[r²SCAN] LiCo5Se8 in F-43m: PDOS(E_F) of cobalt 3d orbitals per eV per atom of Co = 0.34, PDOS(E_F) of selenium 4p orbitals per eV per atom of Se = 0.31
[r²SCAN] BaAg₂In₂ in Pnma, orthorhombic: PDOS(E_F) of barium 5d orbitals per eV per atom of Ba = 0.76, PDOS(E_F) of silver 4d orbitals per eV per atom of Ag = 0.070, PDOS(E_F) of indium 5s orbitals per eV per atom of In = 0.057, PDOS(E_F) of indium 5p orbitals per eV per atom of In = 0.89
[r²SCAN+rVV10] Sc₆SnBi₂Te₃ in C2/m, monoclinic: PDOS(E_F) of scandium 3d orbitals per eV per atom of Sc = 0.65, PDOS(E_F) of tin 5s orbitals per eV per atom of Sn = 0.003, PDOS(E_F) of tin 5p orbitals per eV per atom of Sn = 0.083, PDOS(E_F) of bismuth 6s orbitals per eV per atom of Bi = 0.003, PDOS(E_F) of bismuth 6p orbitals per eV per atom of Bi = 0.076, PDOS(E_F) of tellurium 5s orbitals per eV per atom of Te = 0.003
[r²SCAN+U] CrSn₂O₅ in P1̄, triclinic: PDOS(E_F) of chromium 3d orbitals per eV per atom of Cr = 0.92, PDOS(E_F) of tin 5s orbitals per eV per atom of Sn = 0.048, PDOS(E_F) of tin 5p orbitals per eV per atom of Sn = 0.014, PDOS(E_F) of oxygen 2p orbitals per eV per atom of O = 0.058
[r²SCAN] Co₃Zn₂ in R3̄m, rhombohedral: PDOS(E_F) of cobalt 3d orbitals per eV per atom of Co = 0.72, PDOS(E_F) of zinc 3d orbitals per eV per atom of Zn = 0.012
[r²SCAN] Mo₂OsB₂ in Pnnm, orthorhombic: PDOS(E_F) of molybdenum 4d orbitals per eV per atom of Mo = 0.87, PDOS(E_F) of osmium 5d orbitals per eV per atom of Os = 0.77, PDOS(E_F) of boron 2p orbitals per eV per atom of B = 0.10
[r²SCAN] Pt₂InGe in Pmmn, orthorhombic: PDOS(E_F) of platinum 5d orbitals per eV per atom of Pt = 0.20, PDOS(E_F) of indium 5s orbitals per eV per atom of In = 0.079, PDOS(E_F) of indium 5p orbitals per eV per atom of In = 0.30, PDOS(E_F) of germanium 4s orbitals per eV per atom of Ge = 0.059, PDOS(E_F) of germanium 4p orbitals per eV per atom of Ge = 0.40
[r²SCAN+rVV10] Y₈Au₃Te₄Se in R3̄m, rhombohedral: PDOS(E_F) of yttrium 4d orbitals per eV per atom of Y = 1.01, PDOS(E_F) of gold 5d orbitals per eV per atom of Au = 0.062, PDOS(E_F) of tellurium 5s orbitals per eV per atom of Te = 0.010, PDOS(E_F) of tellurium 5p orbitals per eV per atom of Te = 0.11, PDOS(E_F) of selenium 4p orbitals per eV per atom of Se = 0.072